Simulation summary

Compound, Space group, Theory, Remark, Result
Cu6Fe2GeS8, P-4m2, DFT (PBEsol), not the ground state, density of states within about 0.4 eV of the Fermi level 0.457 states/eV per atom; spin polarisation near the Fermi level 17.72 %; largest spin moment on one atom 2.055 μB
Mo4TiSSe9, P3m1, rVV10, -, density of states within about 0.4 eV of the Fermi level 0.560 states/eV per atom; shear modulus (Hill average) 26.98 GPa; Young's modulus (Hill average) 67.66 GPa; elastic constant C11 133.6 GPa; elastic constant C12 13.15 GPa; elastic constant C13 27.87 GPa